DFT results

NbTe2 in P-6m2, #187 by r²SCAN+rVV10 → mass per unit volume 7.00 g/cm³, decomposition energy (negative if stable) -49 meV per atom, energy of cohesion 4.47 eV/atom, DOS at EF 0.43 per eV per atom; vs experiment: NbTe2 (hexagonal): density = 7.62 g/cm³
Hf5ZnSb3 in P63/mcm, (0001) surface by r²SCAN+rVV10 → work function Φ 3.53 eV
ordered ZnSe0.8S0.2 in R3m, #160, temperature: 900, carriers: holes, doping: 19 by r²SCAN → p-type power factor anisotropy at 900 K (AMSET, best-axis peak over worst-axis value at the same doping) 2.2, peak p-type ZT at 900 K with an assumed lattice thermal conductivity 0.49, hole deformation potential Ξh 2.2 eV, high-frequency dielectric constant used as input to AMSET 6.2, static relative permittivity supplied to AMSET 9.3, effective polar optical phonon energy 33 meV
LaPr3PdCu3 in Pmm2, #25 by r²SCAN → ΔEf -0.31 eV/atom
RbCO2N5 in Cc, #9 by r²SCAN+rVV10 → low-frequency dielectric constant 4.2
Ag2HgSnTe2S2 in C2, #5 by HSE06 → calculated energy band gap 0.83 eV
W3Se5S in C2/m, #12, temperature: 300, bands: hse06, carriers: holes, doping: 19 by phonons at Γ and the response to a field (r²SCAN+rVV10) → static relative permittivity supplied to AMSET 11.6, effective polar optical phonon energy 32 meV
CoIn2Si2 in C2/m, #12 by r²SCAN → net magnetization 0.00 μB/atom
Pm3Er in P63/mmc, #194, (10-10) slab by r²SCAN → specific surface energy 0.92 J/m2
CuMg2GaS4 in Pmn21, #31 by B3LYP → ΔEf -1.25 eV/atom
GaGeTe in R-3m, #166 by DD-RSH-CAM with spin-orbit coupling → calculated energy band gap 0.91 eV
KBaCu2Te4 in I4mm, #107, (108) slab by r²SCAN+rVV10 (remark: perhaps lowered by a distortion) → specific surface energy 0.47 J/m2